Calculated properties

Al substituting for Cu at the asymmetric 37° grain boundary (-4 -3 5)/(-1 0 1) in θ-CuAl2 (energetically preferred among the arrangements tried, N_antisite/A = 3.47 nm⁻²) was studied in DFT-r2SCAN (remark: not checked against measurements), where its average ΔE_seg per antisite with respect to substitution in bulk CuAl2 (negative values favor segregation) equals -0.47 eV. Within DFT-r2SCAN, S substituting for Cu at the metastable form of the coincidence interface of Al-terminated θ-CuAl2(001) with N-terminated WC-type TaN(0001) (1 solute per 1.08 nm², 3:15 surface unit cell match, twist angle 15°, TaN strain 0.1% and -3.7%) (remark: not checked against measurements; an idealized interface, with no sites tried inside the TaN; the clean interface may be only metastable; a lower structure may exist; the solute relaxes over 1 Å off that site) is found to have a solute binding energy at the most stable site relative to a substitutional site in bulk CuAl2, negative if bound of -1.73 eV. Within DFT-r2SCAN, S substituting for Al at the coincidence interface of Al-terminated θ-CuAl2(001) with Ti(0001) (substituting on the most compressed Al site, one solute atom per 1.08 nm², matched at 3:15 surface cells, rotated by 15°, Ti strained by 0.1% and -3.6%) (remark: not checked against measurements; an idealized interface, with no sites tried inside the Ti; the partner has distorted; a lower, rearranged form isn't counted; the host has moments that may be an artifact; the interface was relaxed in a higher electronic state) is found to have a bulk-to-segregation-site energy difference for the solute, substitutional in bulk CuAl2 as reference (negative = exothermic segregation) of -0.79 eV. Within rev-vdW-DF2, Al substituting for Cu at the coincidence interface of Al-terminated θ-CuAl2(001) with two sheets of graphene (1.08 nm² per antisite atom, surface-cell ratio 3:20, rotation angle 15°, 3.5% and -0.4% strain applied to graphene) (remark: not checked against measurements; an idealized interface, with no sites tried inside the graphene) is found to have a solute binding energy at the most stable site relative to a substitutional site in bulk CuAl2, negative if bound of -0.05 eV. Within DFT-r2SCAN, Cu substituting for Al at the coincidence interface of Al-terminated θ-CuAl2(001) with O-terminated α-quartz SiO2(0001) (Al-site antisite 3.5 Å from the interface, one per 1.08 nm², 3:5 cell match, 15° rotation, SiO2 strain 3.5% and -0.4%) (remark: not checked against measurements; an idealized interface, with no sites tried inside the SiO2; the partner has distorted; a lower structure may exist) is found to have a bulk-to-segregation-site energy difference for the solute, substitutional in bulk CuAl2 as reference (negative = exothermic segregation) of -0.20 eV.